Calculated properties

At the HISS level, In$_{2}$Cd$_{3}$Si$_{2}$P$_{4}$S$_{4}$ in P$\bar{4}$, No. 81 shows a computed E$_{g}$ (HISS) of 3.01 eV and a computed HISS minimum direct gap minus fundamental gap of 0.00 eV.
According to r²SCAN+U, Cs$_{2}$Mo$_{2}$O$_{7}$ (dicesium dimolybdate) in Cc, No. 9 has a ρ$_{calc}$ of 4.22 g/cm^3 and an E$_{compound}$ − E$_{competing}$ phases of 35 meV per atom.
According to r²SCAN+U, Lu7BiMo4O24 in P1 has an E$_{form}$ of -2.94 eV atom⁻¹.
At the DD-r²SCANH with spin-orbit coupling level, 2H-molybdenum(IV) selenide in P6$_{3}$/mmc, No. 194 shows a DD-r2SCANH minimum direct gap minus fundamental gap of 0.40 eV.